Simulation summary

amorphous InGaZnO4 with 6.9 OH per nm², surface Ga atom (bonded to 5 O; 4.4 Å below the adsorbate-free surface's top heavy atom) beside intact adsorbed MgCp2, coverage 0.86 per nm²
functional: PBEsol ΔSCF on r2SCAN+rVV10 geometries
remark: its lab check passed, but had no case like this; one small patch, and a learned potential made the glass; the surface is metastable, as it has a lower form; partly dissociated, with a bond stretched by over 18%; its calibration, in a metal, may not carry over; a bond of the surface opens
Ga 2p3/2 core ionization energy (relative to the vacuum level of the surface with no adsorbate, calibrated using one experimental peak): 1121.74 eV

bare GaN(10-10), surface Ga atom (bonded to 3 N, and to O of the adsorbate; 0.1 Å above the adsorbate-free surface's top heavy atom) beside reacted MeOH (split into CH3O (on Ga) and H (on N)), coverage 1.01 per nm²
functional: HSE06 ΔSCF on r2SCAN+rVV10 geometries
remark: its lab check passed, but had no case like this; its calibration, in a metal, may not carry over; other products may be lower
Ga 2p3/2 core ionization energy (relative to the vacuum level of the surface with no adsorbate, calibrated using one experimental peak): 1121.69 eV